Computed values

Formula, Space group, System, Functional, Remark, Result
tetragonal Al₂IrTi, "I4̄m2, #119", "(1 0 0)-oriented surface, 9.7 Å film", vdW-DF-cx, -, workfunction 4.1 eV
monoclinic AgCsRbSb, "P2₁/m, #11", "neutral Ag-site vacancy (VAg), 32-atom cell", PBEsol, -, computed largest spacing between adjacent energy levels near the Fermi level 0.933 eV; computed energy separation between the highest filled and lowest empty states 0.000 eV
Ta6Nb, R-3, "neutral Nb-on-Ta antisite, 35-atom cell, Ta-rich", r²SCAN+SOC, doubtful: it includes the strain energy of another functional's geometry, E_f -0.1 eV
trigonal AlCo₂Si₂, "P3̄m1, #164", "As-for-Si substitution (AsSi), 1 in 18", PBEsol, -, ΔE_sub 1.0 eV